Simulation summary

SrMgSi (space group Pnma, no. 62); HSE; calculated least direct gap 0.38 eV
Ca₇Zr₃Sb₂O₁₈ (space group P1, no. 1); diffusion Monte Carlo on cohesion (with LDA's fixed nodes); cohesive energy by diffusion Monte Carlo 6.07 eV per atom
Ba₂SeCl₂ (space group P3̄m1, no. 164); r²SCAN; formation energy -2.70 eV per atom
BaGeWN₄ (space group I4̄, no. 82); HSE; formation energy -0.49 eV per atom